Simulation summary

When a (411)-oriented surface of orthorhombic Sr2Al2O5 (space group Ima2) is calculated with r²SCAN+rVV10 (remark: may be polar), the γ_surf is 1.50 J m-2.

When orthorhombic LiCa3Ni (space group Pnma) is calculated with DFT (r2SCAN), the cell volume per atom is 28.8 Å³/atom.